Calculated properties

Within r2SCAN molecular dynamics, the recoil ejection of O from the surface of (111) surface of aluminum, initially bare, with 4.8 oxygen atoms added per square nanometer (kick along the outward normal to the O atom, which has 3 O-Al bonds to the surface and lies 0.01 Å below the highest atom, 0.83 nm² cell at 0 K, one trajectory after a recoil of 9.763 eV) is found to have an atomic-sphere magnetic moment of the O at t = 60.09 fs of 1.25 μB, an atomic-sphere magnetic moment of the O at t = 76.22 fs of 1.30 μB, an atomic-sphere magnetic moment of the O at t = 94.17 fs of 1.34 μB and an atomic-sphere magnetic moment of the O at t = 115.17 fs of 1.36 μB.
Within r2SCAN molecular dynamics, the recoil ejection of O from the surface of bare bixbyite Y2O3(111) (kick 25° from the outward normal at a random open azimuth to the O atom, which has 3 O-Y bonds to the surface and is outermost, 1.94 nm² cell at 0 K, one trajectory after a recoil of 12.43 eV) is found to have an atomic-sphere magnetic moment of the O at t = 5.22 fs of 0.00 μB, an atomic-sphere magnetic moment of the O at t = 10.07 fs of 0.00 μB, an atomic-sphere magnetic moment of the O at t = 15.52 fs of 0.42 μB, an atomic-sphere magnetic moment of the O at t = 22.82 fs of 0.75 μB, an atomic-sphere magnetic moment of the O at t = 30.88 fs of 0.93 μB and an atomic-sphere magnetic moment of the O at t = 40.75 fs of 1.00 μB.
The recoil ejection of O from the surface of fluorinated wurtzite ZnO(0001), with 5.6 bridging F per nm² (kick along the outward normal to the O atom, which has 4 O-Zn bonds to the surface and lies 1.69 Å below the highest atom, 1.08 nm² cell at 0 K, one trajectory after a recoil of 8.959 eV) was studied in r2SCAN molecular dynamics, where its atomic-sphere magnetic moment of the O at t = 5.26 fs equals 0.00 μB, its atomic-sphere magnetic moment of the O at t = 10.82 fs equals 0.00 μB, its atomic-sphere magnetic moment of the O at t = 15.9 fs equals 0.00 μB, its atomic-sphere magnetic moment of the O at t = 23.02 fs equals 0.48 μB, its atomic-sphere magnetic moment of the O at t = 32.09 fs equals 0.57 μB and its atomic-sphere magnetic moment of the O at t = 43.14 fs equals 1.25 μB.